With r²SCAN shifted to the HSE06 gap, we obtain for Sn₃IrS (C2/c) a theoretical onset above band gap of 0.51 eV, an onset of direct absorption at 10 per μm of 1.31 eV, a direct absorption at 589 nm of 41 per μm and an efficiency of an ideal solar cell 0.5 μm thick by direct absorption of 9.8 %. Calculations on AgCd₂B₂O₆ (P1̄) with r²SCAN shifted to the HSE06 gap yield a theoretical onset above band gap of 0.14 eV, an onset of direct absorption at 10 per μm of 2.09 eV and an efficiency of an ideal solar cell 0.5 μm thick by direct absorption of 11.4 %. With r²SCAN shifted to the HSE06 gap, we obtain for bismuth indate (Pcca) a theoretical onset above band gap of 0.52 eV, an onset of direct absorption at 10 per μm of 4.00 eV, a direct absorption at 589 nm of 0.00 per μm and an efficiency of an ideal solar cell 0.5 μm thick by direct absorption of 3.4 %. With r²SCAN+rVV10 shifted to the HSE06 gap, we obtain for Ge2Se3S (Cm) a theoretical onset above band gap of 0.71 eV, an onset of direct absorption at 10 per μm of 3.29 eV, a direct absorption at 589 nm of 0.00 per μm and an efficiency of an ideal solar cell 0.5 μm thick by direct absorption of 6.1 %. Calculations on LiGeSbTe₃ (P3m1) with r²SCAN+rVV10 shifted to the HSE06 gap yield a theoretical onset above band gap of 0.12 eV, an onset of direct absorption at 10 per μm of 1.28 eV, a direct absorption at 589 nm of 97 per μm and an efficiency of an ideal solar cell 0.5 μm thick by direct absorption of 29.0 %. With r²SCAN shifted to the HSE06 gap, we obtain for Sn₂Ru₃Nb₂ (R3m) a theoretical onset above band gap of 0.75 eV, an onset of direct absorption at 10 per μm of 1.69 eV, a direct absorption at 589 nm of 53 per μm and an efficiency of an ideal solar cell 0.5 μm thick by direct absorption of 11.6 %. Calculations on C₂₀H₂₄Mo₂N₂O₈ (P1̄) with r²SCAN+rVV10 shifted to the HSE06 gap yield a theoretical onset above band gap of 0.07 eV, an onset of direct absorption at 10 per μm of 2.80 eV, a direct absorption at 589 nm of 0.00 per μm and an efficiency of an ideal solar cell 0.5 μm thick by direct absorption of 10.6 %. Calculations on NpAuCsTe₃ (Cmcm) with r²SCAN+rVV10 shifted to the HSE06 gap yield a theoretical onset above band gap of 0.45 eV, an onset of direct absorption at 10 per μm of 1.64 eV, a direct absorption at 589 nm of 17 per μm and an efficiency of an ideal solar cell 0.5 μm thick by direct absorption of 20.5 %. With r²SCAN+rVV10 shifted to the HSE06 gap, we obtain for FeCoSe₂ (P4̄m2) a theoretical onset above band gap of 0.29 eV, an onset of direct absorption at 10 per μm of 2.06 eV, a direct absorption at 589 nm of 13 per μm and an efficiency of an ideal solar cell 0.5 μm thick by direct absorption of 20.3 %. Calculations on GaPaS4 (I41/amd) with r²SCAN shifted to the HSE06 gap yield a theoretical onset above band gap of 0.06 eV, an onset of direct absorption at 10 per μm of 2.21 eV, a direct absorption at 589 nm of 3.4 per μm and an efficiency of an ideal solar cell 0.5 μm thick by direct absorption of 24.3 %. Calculations on 4H-lead iodide with r²SCAN shifted to the HSE06 gap + SOC yield a theoretical onset above band gap of 0.05 eV, an onset of direct absorption at 10 per μm of 2.68 eV, a direct absorption at 589 nm of 0.93 per μm and an efficiency of an ideal solar cell 0.5 μm thick by direct absorption of 19.6 %. Calculations on Sr2Cu2TeSeF2 (P4mm) with r²SCAN shifted to the HSE06 gap yield a theoretical onset above band gap of 0.09 eV, an onset of direct absorption at 10 per μm of 3.52 eV, a direct absorption at 589 nm of 0.00 per μm and an efficiency of an ideal solar cell 0.5 μm thick by direct absorption of 13.8 %. With r²SCAN+rVV10 shifted to the HSE06 gap, we obtain for ZnIn2Te2S2 (P1) a theoretical onset above band gap of 0.11 eV, an onset of direct absorption at 10 per μm of 2.71 eV, a direct absorption at 589 nm of 1.8 per μm and an efficiency of an ideal solar cell 0.5 μm thick by direct absorption of 23.1 %. Calculations on Mo₂CaBa₃O₉ (C2) with r²SCAN+U shifted to the HSE06 gap yield a theoretical onset above band gap of 0.54 eV, an onset of direct absorption at 10 per μm of 1.98 eV, a direct absorption at 589 nm of 27 per μm and an efficiency of an ideal solar cell 0.5 μm thick by direct absorption of 15.0 %. With r²SCAN shifted to the HSE06 gap, we obtain for Cd₃LiCsO₄ (Cm) a theoretical onset above band gap of 0.03 eV, an onset of direct absorption at 10 per μm of 3.10 eV, a direct absorption at 589 nm of 0.00 per μm and an efficiency of an ideal solar cell 0.5 μm thick by direct absorption of 16.0 %. With r²SCAN+rVV10 shifted to the HSE06 gap, we obtain for PaNiHgSe₃ (P1̄) a theoretical onset above band gap of 0.05 eV, an onset of direct absorption at 10 per μm of 1.28 eV, a direct absorption at 589 nm of 25 per μm and an efficiency of an ideal solar cell 0.5 μm thick by direct absorption of 31.2 %.